Hf2 Mg1 Rh1 in P4mm, P = 6 GPa | GGA-PBEsol | volume 17.7 Å3/atom
Ga1 In5 P4 Sb2 in C222, -0.5% [010] uniaxial strain | HSE06 | computed E_g (direct) 0.705 eV | E(ε) − E(0) 0.122 meV/atom | axial stress under uniaxial loading (tensile positive) -0.286 GPa
Ba2 Ca1 Se4 Sr1 in P2/m | GGA-PBEsol | polycrystalline shear wave velocity 2.327 km/s | θ_D^el 244.4 K
K3In2Br5 in I4/mmm, +1.12% shear strain between [110] and [001] | PET-OMat-S (machine-learned potential) | E(ε) − E(0) 0.062 meV/atom | shear stress 0.049 GPa
Ba3 O9 Ti1 Zr2 in P-3m1 | r²SCAN | ΔE_f -3.53 eV per atom
LuGa3Al2 in P-3m1 | r2SCAN-L | N(E) within ~0.2 eV of E_F 0.207 states/eV per atom
Al1 Hg2 I4 In1 in P1 | r²SCAN | computed band gap E_g 2.05 eV
KLaO2 in P63/mmc | MACE-MPA-0 (machine-learned potential) (remark: without LO-TO splitting) | highest Γ-point phonon frequency 470 1/cm
Al7 N3 Sb4 in R3 | evGW0@r2SCAN | computed E_g (direct) 1.558 eV
As2 Cu1 Ga3 Te2 in P-4m2 | PET-MAD-S 1.6 (machine-learned potential) | C44 42.13 GPa | polycrystalline Poisson's ratio ν (Hill average) 0.262 | speed of sound (longitudinal, polycrystalline) 4.194 km/s | polycrystalline shear wave velocity 2.382 km/s | θ_D^el 269.3 K
Zn3 Zr1 in P63/mmc | HSE06 | computed band gap E_g 0.00 eV
La3AlS in Pm-3m | r²SCAN | ΔE_f -0.92 eV per atom